Relaxed structures from a DFT study of these cases:
- C on O's site with added H near the interface of amorphous SiO2 on β-Ga2O3(-201)
- C on O's site near the interface of amorphous SiO2 on β-Ga2O3(-201)

They can include metastable forms and reference structures, such as a clean host or a free molecule. Learned potentials proposed many of the starting structures, and made any amorphous part.

A periodic cell (CGa60HO155Si33, charge +2, net moment 1 μB), relaxed in r2SCAN:
250
Lattice="10.5862 0 0 0.3246 10.5813 0 0 0 27.0751" pbc="T T T"
Ga 8.01 0.58 0.343
Ga 4.121 6.802 0.285
Ga 10.284 2.886 0.595
Ga 1.781 4.75 0.661
O 9.79 1.109 0.824
O 3.529 5.148 0.869
O 5.839 7.153 0.892
O 8.071 9.381 0.869
O 9.004 6.547 1.038
O 1.427 3.036 1.147
O 2.072 0.336 1.212
O 10.792 8.881 1.239
Ga 6.397 8.823 1.263
O 6.962 1.62 1.4
O 6.311 4.469 1.445
O 3.06 7.978 1.359
O 4.123 2.367 1.466
O 5.153 10.094 1.485
O 9.097 3.853 1.553
O 0.86 5.956 1.679
Ga 0.169 0.076 2.241
Ga 4.577 4.071 2.201
Ga 9.061 8.434 2.226
Ga 5.33 1.196 2.301
Ga 7.463 3.228 2.261
Ga 6.605 6.096 2.316
Ga 2.486 2.083 2.399
Ga 1.498 7.533 2.389
Ga 3.543 9.592 2.367
Ga 9.718 5.449 2.506
O 7.222 7.986 2.952
O 9.544 10.038 3.228
O 0.805 1.502 3.319
O 1.743 9.288 3.294
O 3.5 0.719 3.442
O 5.798 2.859 3.43
O 3.012 3.647 3.432
O 7.985 5.314 3.432
O 5.111 5.653 3.398
O 10.076 7.279 3.397
O 6.359 0.096 3.63
O 8.531 2.285 3.638
O 0.138 4.384 3.742
O 4.54 8.54 3.674
O 2.321 6.534 3.793
Ga 8.045 0.595 4.095
Ga 10.233 2.678 4.15
Ga 1.86 4.805 4.206
Ga 4.058 6.862 4.218
Ga 6.217 9.021 4.214
Ga 5.619 3.068 5.222
Ga 9.978 7.29 5.249
Ga 1.605 9.369 5.16
Ga 3.444 0.915 5.27
Ga 7.801 5.213 5.264
O 5.105 1.407 5.875
O 7.298 3.551 5.862
O 9.481 5.643 5.904
O 1.051 7.763 5.887
O 3.236 9.833 5.878
O 0.445 10.576 5.925
O 7.931 0.695 5.992
O 10.107 2.793 6.047
O 6.622 6.428 5.993
O 8.769 8.482 5.975
O 2.307 2.118 6.102
O 4.483 4.208 6.133
O 1.694 4.894 6.094
O 3.876 7.007 6.08
O 6.048 9.156 6.06
Ga 9.447 10.019 6.903
Ga 6.135 0.323 7.048
Ga 0.727 1.525 6.971
Ga 8.355 2.439 7.028
Ga 5.09 5.806 7.04
Ga 2.112 6.618 7.048
Ga 2.894 3.666 7.119
Ga 10.516 4.539 7.101
Ga 7.245 7.915 7.081
Ga 4.297 8.784 7.078
O 9.605 1.108 7.99
O 6.809 1.847 8.066
O 3.28 5.393 8.125
O 5.479 7.543 8.08
O 2.777 8.119 8.114
O 7.645 9.677 8.059
O 4.876 10.354 8.127
O 1.089 3.3 8.159
O 8.958 3.939 8.163
O 0.56 6.082 8.153
O 6.138 4.793 8.282
O 8.283 6.845 8.305
O 10.437 9.005 8.276
O 1.664 0.487 8.372
O 3.912 2.638 8.449
Ga 5.644 3.095 8.68
Ga 9.97 7.303 8.829
Ga 1.628 9.293 8.783
Ga 7.819 5.176 8.909
Ga 3.388 0.94 8.971
Ga 10.088 0.582 9.666
Ga 5.265 7.633 9.934
Ga 7.406 9.85 9.902
H 7.825 2.27 10.034
Ga 0.834 3.436 10.014
Ga 3.084 5.508 9.967
O 6.96 8.13 10.413
O 4.793 5.922 10.489
O 1.079 9.709 10.541
O 9.055 10.341 10.541
O 6.139 3.304 10.582
O 2.539 3.876 10.634
O 0.336 1.814 10.69
O 9.82 7.361 10.704
O 4.12 8.845 10.682
O 3.122 1.133 10.805
O 7.642 5.344 10.791
O 1.982 6.807 10.757
O 5.931 0.275 10.911
C 7.358 2.712 10.914
O 10.266 4.564 10.987
Ga 7.944 7.075 11.613
Ga 0.438 6.174 11.695
Ga 10.14 9.163 11.671
Ga 2.713 8.253 11.824
Ga 1.423 0.692 11.934
Ga 5.74 4.994 11.881
Ga 4.599 10.393 11.907
Ga 3.414 2.769 12.035
Ga 8.632 4.131 12.054
Ga 6.453 1.55 12.258
O 8.6 8.621 12.544
O 2.865 9.937 12.639
O 10.368 0.107 12.738
O 6.332 6.556 12.661
O 4.712 1.601 12.765
O 4.184 4.362 12.773
O 0.716 7.904 12.822
O 1.867 2.27 12.999
O 1.401 5.141 12.987
O 8.949 5.944 12.997
O 3.64 7.196 13.053
O 9.603 2.971 13.3
O 6.912 3.861 13.274
O 5.614 9.385 13.251
O 7.504 0.647 13.533
Ga 9.255 1.196 13.604
Ga 3.076 5.595 13.631
Ga 7.395 9.417 13.63
Ga 0.745 3.555 13.699
Ga 5.328 7.634 13.807
Si 8.415 6.601 14.47
Si 0.566 7.934 14.47
O 7.324 7.824 14.619
Si 6.969 3.978 14.92
O 9.756 7.34 15.035
O 0.897 9.426 14.977
O 1.623 6.864 15.05
O 7.847 5.305 15.283
O 0.638 4.218 15.402
O 9.349 0.595 15.525
O 7.631 2.6 15.526
O 4.748 7.243 15.472
O 5.484 4.078 15.575
O 3.073 5.132 15.609
Si 1.428 5.501 15.94
Si 0.56 10.495 16.13
O 1.214 1.179 16.321
Si 8.099 1.345 16.426
O 3.254 2.814 16.445
Si 4.141 4.152 16.452
Si 4.814 8.082 16.812
O 6.921 0.339 16.863
O 3.885 9.44 16.857
O 6.359 8.516 17.133
Si 2.153 2.055 17.354
O 0.893 5.935 17.365
O 0.425 9.64 17.46
O 8.952 1.756 17.707
O 4.373 4.661 17.963
Si 6.761 9.805 18.009
O 4.218 7.231 18.069
O 8.104 4.155 18.179
O 3.053 1.122 18.284
O 1.294 3.013 18.332
Si 3.81 10.164 18.325
O 9.107 6.453 18.704
O 6.437 6.125 18.777
Si 10.726 6.302 18.765
O 5.378 10.168 18.824
Si 8.472 2.753 18.889
Si 4.829 5.968 18.858
Si 0.961 9.262 18.963
O 8.006 9.532 19.005
Si 7.868 5.48 19.096
O 2.549 9.505 19.132
O 0.727 7.702 19.255
O 7.098 2.184 19.528
Si 0.636 3.494 19.756
O 0.527 5.105 19.76
O 9.734 2.856 19.88
O 10.527 10.143 19.869
Si 8.979 9.801 20.29
O 4.288 5.941 20.372
O 7.856 4.985 20.63
Si 6.908 1.573 21.035
O 8.029 0.43 21.13
O 1.46 3.087 21.054
O 5.421 0.975 21.205
O 9.106 8.541 21.296
O 3.286 10.343 21.714
Si 7.276 4.367 22.023
Si 4.379 5.622 21.981
O 7.311 2.749 22.057
Si 4.13 0.844 22.173
O 5.716 4.739 22.187
O 3.527 2.316 22.329
Si 2.328 3.372 22.391
O 3.017 4.833 22.385
O 0.892 8.813 22.523
Si 9.835 8.653 22.753
Si 2.161 9.81 22.822
O 4.524 6.918 22.943
O 8.262 4.93 23.158
O 1.18 0.603 23.336
O 9.271 10.002 23.47
O 4.667 0.425 23.635
O 9.348 7.341 23.566
O 1.394 3.14 23.722
O 3.084 9.211 24.002
Si 8.28 6.231 24.118
O 6.752 6.683 24.242
Si 0.868 1.758 24.395
Si 5.227 7.171 24.416
Si 4.417 9.904 24.65
O 9.872 1.62 24.72
O 5.488 8.735 24.815
Si 8.977 0.238 24.861
O 7.651 0.689 25.637
O 8.727 5.798 25.594
O 4.29 6.568 25.574
O 1.585 1.482 25.845
O 9.94 9.705 25.882
O 3.732 0.01 26.075
O 0.264 7.227 26.284
O 1.823 9.396 26.308
Si 2.237 0.216 26.642
O 0.149 4.626 26.683
Si 9.813 6.04 26.736
Si 0.393 8.784 26.655

A periodic cell (CGa60HO155Si33, charge +3, net moment 2 μB), relaxed in r2SCAN:
250
Lattice="10.5862 0 0 0.3246 10.5813 0 0 0 27.0751" pbc="T T T"
Ga 8.01 0.57 0.333
Ga 4.104 6.793 0.269
Ga 10.284 2.874 0.582
Ga 1.772 4.743 0.657
O 9.786 1.101 0.831
O 3.516 5.145 0.886
O 5.817 7.142 0.893
O 8.058 9.372 0.863
O 9.002 6.537 1.036
O 2.061 0.336 1.208
O 1.414 3.039 1.176
Ga 6.38 8.814 1.227
O 10.791 8.861 1.229
O 6.982 1.605 1.424
O 3.045 7.974 1.353
O 4.124 2.366 1.465
O 6.307 4.47 1.453
O 5.141 10.087 1.475
O 9.108 3.828 1.581
O 0.856 5.937 1.695
Ga 0.178 0.059 2.226
Ga 4.57 4.072 2.193
Ga 9.055 8.401 2.192
Ga 5.327 1.185 2.282
Ga 7.463 3.229 2.266
Ga 6.585 6.098 2.325
Ga 2.485 2.074 2.397
Ga 1.487 7.531 2.379
Ga 3.526 9.589 2.356
Ga 9.715 5.435 2.506
O 7.209 7.972 2.943
O 9.551 10.005 3.204
O 0.8 1.481 3.339
O 1.721 9.29 3.302
O 3.488 0.72 3.438
O 5.808 2.859 3.425
O 7.971 5.294 3.44
O 5.102 5.647 3.426
O 10.053 7.255 3.392
O 3.023 3.629 3.455
O 6.337 0.094 3.626
O 8.517 2.284 3.696
O 4.517 8.539 3.665
O 10.713 4.385 3.78
O 2.307 6.535 3.791
Ga 8.046 0.557 4.023
Ga 10.24 2.668 4.146
Ga 1.863 4.804 4.185
Ga 4.037 6.87 4.218
Ga 6.197 9.012 4.186
Ga 5.601 3.058 5.197
Ga 9.959 7.278 5.235
Ga 1.563 9.398 5.175
Ga 3.397 0.933 5.264
Ga 7.774 5.207 5.262
O 7.939 0.6 5.928
O 5.073 1.408 5.872
O 7.276 3.553 5.924
O 9.444 5.637 5.93
O 1.022 7.77 5.869
O 3.211 9.845 5.863
O 0.093 0.013 6.02
O 6.586 6.399 6.01
O 8.748 8.45 5.977
O 6.015 9.128 6.039
O 2.266 2.131 6.127
O 10.079 2.829 6.084
O 1.71 4.903 6.09
O 3.836 7.019 6.091
O 4.505 4.175 6.185
Ga 8.344 2.269 6.824
Ga 6.099 0.252 6.989
Ga 10.578 4.569 7.021
Ga 5.035 5.827 7.047
Ga 7.212 7.903 7.049
Ga 9.431 9.961 6.96
Ga 0.715 1.526 7.087
Ga 2.885 3.667 7.122
Ga 2.084 6.679 7.081
Ga 4.22 8.796 7.106
O 9.505 1.222 8.042
O 6.841 1.769 7.95
O 7.625 9.646 8.034
O 3.267 5.404 8.136
O 0.536 6.076 8.122
O 5.433 7.535 8.096
O 2.686 8.198 8.127
O 4.885 10.337 8.12
O 1.055 3.323 8.191
O 6.063 4.787 8.312
O 8.229 6.863 8.316
O 10.398 8.966 8.286
O 1.707 0.504 8.374
Ga 5.675 3.033 8.424
O 8.924 4.095 8.373
O 3.925 2.629 8.459
Ga 9.943 7.275 8.82
Ga 1.513 9.394 8.856
Ga 3.41 0.917 8.98
Ga 7.621 5.319 9.039
H 9.451 3.99 9.185
Ga 9.276 1.317 9.88
Ga 7.394 9.768 9.879
Ga 3.143 5.494 9.984
Ga 5.242 7.633 9.953
Ga 0.975 3.366 10.076
O 6.657 3.031 10.289
O 6.96 8.069 10.419
O 9.076 10.263 10.447
O 4.856 5.894 10.533
O 0.306 1.76 10.619
O 2.643 3.843 10.649
O 2.012 6.741 10.737
O 9.803 7.31 10.697
O 4.145 8.864 10.696
O 1.282 9.443 10.706
O 3.111 1.123 10.805
C 7.718 2.548 10.809
O 5.936 0.248 10.857
O 10.286 4.535 10.912
O 7.567 5.331 10.908
Ga 10.181 9.183 11.613
Ga 0.475 6.168 11.663
Ga 7.97 7.105 11.674
Ga 2.627 8.341 11.743
Ga 1.434 0.653 11.886
Ga 4.6 10.404 11.904
Ga 3.438 2.802 12.091
Ga 8.701 4.185 12.104
Ga 5.729 5.131 12.061
Ga 6.506 1.474 12.17
O 8.637 8.66 12.523
O 10.368 0.13 12.69
O 4.79 1.671 12.69
O 2.919 9.983 12.697
O 4.178 4.423 12.847
O 6.351 6.672 12.769
O 0.706 7.863 12.825
O 1.866 2.27 12.961
O 1.401 5.117 12.961
O 8.956 5.955 13.015
O 3.609 7.253 12.98
O 6.936 3.847 13.207
O 9.637 2.982 13.313
O 5.669 9.466 13.267
O 7.547 0.653 13.483
Ga 9.296 1.199 13.636
Ga 0.786 3.546 13.735
Ga 3.026 5.697 13.672
Ga 7.453 9.415 13.673
Ga 5.226 7.76 13.787
Si 8.438 6.601 14.518
Si 0.588 7.893 14.464
O 7.428 7.875 14.692
Si 6.977 3.941 14.893
O 1.685 6.828 15.015
O 0.887 9.393 14.967
O 9.827 7.24 15.079
O 7.834 5.278 15.256
O 0.677 4.213 15.426
O 4.732 7.281 15.439
O 9.357 0.57 15.519
O 7.652 2.566 15.478
O 5.492 4.031 15.532
O 3.105 5.13 15.648
Si 1.466 5.493 15.973
Si 0.577 10.465 16.13
O 1.219 1.161 16.3
Si 8.103 1.326 16.421
O 3.267 2.784 16.421
Si 4.167 4.114 16.449
O 6.922 0.322 16.846
Si 4.8 8.072 16.815
O 3.865 9.422 16.876
O 6.341 8.504 17.135
Si 2.157 2.041 17.339
O 0.914 5.976 17.369
O 0.45 9.618 17.463
O 8.956 1.758 17.69
O 4.433 4.607 17.958
O 4.209 7.172 18.034
Si 6.757 9.793 18.006
O 8.111 4.151 18.172
O 3.045 1.113 18.282
O 1.302 3.014 18.303
Si 3.805 10.158 18.341
O 9.119 6.444 18.705
O 6.45 6.127 18.776
Si 10.737 6.303 18.78
O 5.378 10.165 18.822
Si 8.481 2.749 18.884
Si 4.846 5.935 18.851
Si 0.964 9.257 18.982
O 8.008 9.521 18.991
Si 7.878 5.473 19.097
O 2.552 9.499 19.156
O 0.73 7.7 19.286
O 7.109 2.174 19.517
Si 0.654 3.479 19.742
O 0.547 5.091 19.751
O 9.752 2.844 19.865
O 10.515 10.145 19.863
Si 8.969 9.792 20.286
O 4.292 5.92 20.359
O 7.863 4.97 20.626
Si 6.897 1.569 21.026
O 1.492 3.061 21.03
O 8 0.409 21.127
O 5.398 1 21.187
O 9.103 8.529 21.288
O 3.271 10.349 21.718
O 7.314 2.739 22.05
Si 7.275 4.356 22.019
Si 4.377 5.61 21.974
Si 4.129 0.836 22.179
O 5.715 4.729 22.18
O 3.518 2.298 22.397
Si 2.323 3.36 22.391
O 3.014 4.82 22.374
O 0.885 8.81 22.52
Si 9.829 8.644 22.747
Si 2.153 9.805 22.824
O 4.519 6.905 22.941
O 8.255 4.923 23.157
O 1.172 0.589 23.363
O 9.26 9.992 23.465
O 4.703 0.367 23.613
O 9.341 7.335 23.565
O 1.358 3.141 23.704
O 3.081 9.197 23.997
Si 8.27 6.226 24.111
O 6.744 6.681 24.244
Si 0.844 1.763 24.393
Si 5.212 7.148 24.42
Si 4.412 9.889 24.648
O 9.848 1.616 24.719
Si 8.961 0.229 24.853
O 5.454 8.703 24.875
O 7.635 0.676 25.636
O 8.718 5.792 25.591
O 4.274 6.518 25.568
O 1.548 1.505 25.86
O 9.925 9.697 25.883
O 3.711 0.04 26.052
O 0.267 7.214 26.281
O 1.814 9.404 26.3
Si 2.219 0.231 26.628
Si 0.39 8.776 26.64
O 10.725 4.614 26.688
Si 9.806 6.034 26.724

A periodic cell (CGa60HO155Si33, net moment 1 μB), relaxed in r2SCAN:
250
Lattice="10.5862 0 0 0.3246 10.5813 0 0 0 27.0751" pbc="T T T"
Ga 7.975 0.604 0.338
Ga 4.08 6.822 0.329
Ga 10.249 2.91 0.62
Ga 1.755 4.765 0.682
O 9.758 1.13 0.804
O 8.034 9.405 0.85
O 3.497 5.162 0.885
O 5.809 7.184 0.884
O 8.972 6.593 1.048
O 1.399 3.047 1.137
O 2.037 0.362 1.195
O 10.761 8.917 1.227
O 3 8.012 1.345
Ga 6.36 8.855 1.278
O 6.914 1.662 1.353
O 4.091 2.39 1.448
O 6.28 4.492 1.433
O 9.046 3.899 1.52
O 5.104 10.12 1.454
O 0.801 6.003 1.629
Ga 4.553 4.085 2.215
Ga 9.021 8.456 2.22
Ga 0.128 0.095 2.251
Ga 5.297 1.219 2.289
Ga 7.428 3.247 2.259
Ga 6.573 6.119 2.306
Ga 2.457 2.099 2.395
Ga 1.443 7.56 2.41
Ga 3.502 9.618 2.373
Ga 9.677 5.475 2.521
O 7.191 8.011 2.937
O 9.501 10.059 3.216
O 0.769 1.524 3.301
O 1.691 9.325 3.295
O 3.465 0.738 3.417
O 5.771 2.878 3.417
O 2.978 3.662 3.409
O 7.95 5.34 3.418
O 5.076 5.683 3.373
O 10.055 7.304 3.377
O 6.348 0.108 3.566
O 8.522 2.282 3.59
O 4.521 8.546 3.623
O 10.704 4.38 3.693
O 2.309 6.522 3.731
Ga 8.012 0.615 4.122
Ga 10.206 2.685 4.181
Ga 1.83 4.813 4.204
Ga 4.026 6.883 4.218
Ga 6.18 9.058 4.205
Ga 5.576 3.082 5.23
Ga 9.925 7.34 5.242
Ga 1.512 9.442 5.185
Ga 3.362 0.954 5.257
Ga 7.756 5.237 5.257
O 5.048 1.406 5.802
O 7.266 3.568 5.807
O 1.029 7.773 5.793
O 3.183 9.854 5.814
O 9.443 5.676 5.857
O 8.7 8.534 5.896
O 0.023 0.062 5.954
O 7.857 0.735 5.991
O 2.191 2.147 6.023
O 10.043 2.827 6.043
O 4.41 4.26 6.031
O 6.556 6.433 5.968
O 5.986 9.186 6.022
O 1.641 4.926 6.059
O 3.824 7.049 6.058
Ga 2.846 3.669 7.04
Ga 5.024 5.807 7.036
Ga 2.055 6.686 7.036
Ga 7.187 7.944 7.012
Ga 9.369 10.068 6.974
Ga 6.062 0.388 7.065
Ga 0.635 1.572 7.07
Ga 8.261 2.474 7.06
Ga 10.464 4.557 7.07
Ga 4.212 8.816 7.055
O 6.649 1.964 8.013
O 3.247 5.422 8.04
O 5.434 7.591 8.03
O 7.624 9.675 7.972
O 9.449 1.209 8.074
O 1.043 3.308 8.101
O 8.895 3.994 8.117
O 0.527 6.081 8.107
O 2.682 8.204 8.101
O 10.435 8.904 8.096
O 4.844 10.355 8.079
O 1.667 0.498 8.299
O 3.83 2.613 8.305
O 6.04 4.772 8.286
O 8.214 6.862 8.253
Ga 9.917 7.288 8.777
Ga 1.471 9.399 8.807
Ga 3.354 0.936 8.919
Ga 5.487 3.117 8.905
Ga 7.725 5.191 8.866
Ga 7.615 9.721 9.828
Ga 3.062 5.551 9.866
Ga 5.229 7.803 9.863
Ga 9.23 1.263 10.005
Ga 0.869 3.407 9.964
O 9.365 10.011 10.22
H 7.159 2.584 10.289
O 4.695 6.149 10.421
O 6.945 8.136 10.403
O 6.45 0.616 10.479
O 2.519 3.94 10.547
O 0.337 1.764 10.577
O 9.782 7.302 10.648
O 3.192 1.165 10.748
O 5.225 3.439 10.738
O 7.534 5.272 10.736
O 4.227 9.074 10.684
O 1.342 9.432 10.66
C 7.435 1.676 10.82
O 10.288 4.603 10.802
O 2.021 6.786 10.766
Ga 0.435 6.179 11.57
Ga 7.918 7.042 11.596
Ga 10.24 9.137 11.619
Ga 5.621 5.054 11.652
Ga 2.685 8.449 11.658
Ga 1.454 0.764 11.849
Ga 3.639 2.849 11.807
Ga 8.805 4.143 11.971
Ga 4.584 10.487 12.05
O 8.615 8.661 12.435
Ga 6.612 1.974 12.593
O 6.312 6.486 12.621
O 10.388 0.121 12.664
O 4.834 1.559 12.725
O 2.876 10.058 12.695
O 2.025 2.326 12.829
O 4.129 4.495 12.815
O 0.704 7.852 12.813
O 1.26 5.141 12.914
O 8.923 5.939 12.939
O 3.606 7.393 12.944
Ga 2.928 5.776 13.243
O 5.707 9.381 13.168
O 9.753 2.94 13.454
O 6.811 3.615 13.496
Ga 9.325 1.181 13.631
Ga 7.479 9.434 13.605
O 7.561 0.654 13.734
Ga 0.92 3.482 13.704
Ga 5.328 7.63 13.702
Si 8.456 6.55 14.443
Si 0.641 7.803 14.446
O 7.404 7.801 14.554
O 1.761 6.713 14.955
O 9.838 7.206 15.023
O 0.953 9.291 15.006
Si 6.991 3.909 15.086
O 7.895 5.258 15.265
O 1.009 4.097 15.42
O 4.801 7.25 15.386
O 9.461 0.529 15.605
O 7.711 2.578 15.731
O 5.583 4.111 15.86
Si 1.604 5.448 16.028
Si 0.673 10.411 16.126
O 1.359 1.085 16.267
O 3.184 5.247 16.289
Si 8.199 1.256 16.492
O 3.426 2.743 16.548
Si 4.241 4.121 16.748
Si 4.884 7.968 16.786
O 7.012 0.241 16.901
O 3.938 9.315 16.905
O 6.425 8.415 17.136
Si 2.254 1.964 17.333
O 0.72 5.987 17.253
O 0.58 9.611 17.5
O 9.011 1.659 17.815
O 4.342 7.067 18.036
Si 6.832 9.701 18.011
O 3.082 1 18.307
O 1.351 2.903 18.303
O 8.207 4.144 18.256
O 4.596 4.454 18.307
Si 3.882 10.057 18.357
Si 10.767 6.27 18.745
O 5.456 10.075 18.84
Si 8.547 2.719 18.939
O 9.159 6.449 18.854
Si 4.936 5.906 18.979
O 6.537 6.133 18.964
Si 1.061 9.195 18.999
O 8.076 9.433 19.017
Si 7.952 5.44 19.213
O 2.654 9.392 19.214
O 0.819 7.636 19.276
O 7.153 2.206 19.589
Si 0.73 3.431 19.717
O 0.652 5.042 19.671
O 9.825 2.821 19.921
O 10.599 10.063 19.899
Si 9.039 9.742 20.292
O 4.331 6.035 20.468
O 7.957 4.891 20.731
O 1.588 3.053 21.01
O 8.07 0.387 21.106
Si 6.947 1.535 21.059
O 5.45 0.946 21.212
O 9.138 8.496 21.318
O 3.305 10.325 21.741
Si 4.419 5.621 22.041
O 7.32 2.68 22.137
Si 7.308 4.302 22.099
Si 4.171 0.804 22.195
O 5.752 4.719 22.218
O 3.572 2.273 22.413
Si 2.378 3.34 22.39
O 3.067 4.799 22.418
O 0.907 8.785 22.568
Si 9.845 8.62 22.781
Si 2.178 9.788 22.846
O 4.541 6.901 23.02
O 1.194 0.581 23.348
O 8.255 4.873 23.263
O 9.255 9.97 23.472
O 4.74 0.341 23.631
O 9.355 7.302 23.584
O 1.378 3.126 23.675
O 3.109 9.187 24.017
Si 8.283 6.212 24.173
O 6.762 6.693 24.278
Si 0.849 1.757 24.376
Si 5.233 7.152 24.495
O 9.848 1.616 24.659
Si 4.428 9.889 24.683
Si 8.958 0.238 24.85
O 5.472 8.711 24.933
O 7.634 0.7 25.617
O 4.281 6.527 25.62
O 8.718 5.814 25.652
O 1.548 1.512 25.833
O 9.926 9.721 25.874
O 3.703 0.071 26.052
O 0.251 7.255 26.278
O 1.804 9.43 26.282
Si 2.208 0.251 26.637
O 0.141 4.644 26.678
Si 0.381 8.809 26.657
Si 9.822 6.066 26.782
